Simulation summary

## Cd<sub>2</sub>SSe, isolated sheet
RPBE results
remark: doubtful
electron affinity: 4.19 eV

## WSe2, sheet
rev-vdW-DF2 results
electron affinity: 3.63 eV

## BiSbSe<sub>3</sub>, isolated sheet
DFT (PBE) results
electron affinity: 5.02 eV

## HfSSe, isolated sheet
hybrid DFT (HSE06) results
remark: doubtful
electron affinity: 4.76 eV

## Mo<sub>4</sub>Se<sub>7</sub>S, isolated sheet
DFT (PBE) results
remark: doubtful
electron affinity: 3.85 eV

## PtSe2, sheet, +2.4% uniaxial strain in its plane, at right angles to a shortest lattice vector
DFT (PBE) results
electron affinity: 4.44 eV

## Bi3AsSe6, sheet, +4.8% uniaxial strain along a shortest lattice vector
PBE0@PBE results
remark: doubtful
electron affinity: 5.05 eV

## SnO, isolated sheet
DFT (PBEsol) results
remark: doubtful: it relaxed to a cell whose proportions differ from the given one's by over 8%
electron affinity: 3.03 eV

## BiLiCl<sub>4</sub>, isolated sheet
DFT (LDA) results
electron affinity: 4.62 eV

## Na2H6SnS6, sheet
PBE+D3(BJ) results
electron affinity: 2.79 eV

## MnCdCl<sub>4</sub>, isolated sheet, biaxial strain ε<sub>∥</sub> = +2.4%
PBEsol+U results
electron affinity: 3.93 eV

## WSeTe, isolated sheet
DFT (LDA) results
electron affinity: 3.86 eV

## PtSnS<sub>2</sub>Se<sub>2</sub>, isolated sheet, biaxial strain ε<sub>∥</sub> = +1.6%
PW91 results
electron affinity: 4.69 eV

## CrI<sub>3</sub>, isolated sheet
DFT (PBE) results
electron affinity: 4.28 eV

## ZrHfS<sub>4</sub>, isolated sheet, biaxial strain ε<sub>∥</sub> = +3%
DFT (PBE) results
electron affinity: 5.10 eV

## GeBiSbSe4, sheet, -1.2% biaxial strain in its plane
hybrid DFT (HSE06) results
remark: doubtful
electron affinity: 5.25 eV

## ZnCdF<sub>4</sub>, isolated sheet
rSCAN results
electron affinity: 4.49 eV

## MoWO<sub>6</sub>, isolated sheet, biaxial strain ε<sub>∥</sub> = -0.75%
PBEsol+U results
remark: doubtful
electron affinity: 7.45 eV

## P, isolated sheet, biaxial strain ε<sub>∥</sub> = -0.8%
DFT (PBE) results
electron affinity: 4.18 eV

## GeP, isolated sheet
DFT (LDA) results
electron affinity: 4.28 eV

## InSe, isolated sheet
PW91 results
electron affinity: 4.31 eV

## GeBi<sub>2</sub>Te<sub>4</sub>, isolated sheet, uniaxially strained in-plane by +0.5%, normal to a shortest lattice vector
DFT (PBE) results
remark: doubtful
electron affinity: 4.33 eV

## GeSb2S4, sheet
HSE06@PBE results
remark: doubtful
electron affinity: 5.56 eV

## Mo<sub>2</sub>S<sub>3</sub>Se, isolated sheet, biaxial strain ε<sub>∥</sub> = +1%
HSE06@PBE results
remark: doubtful
electron affinity: 3.55 eV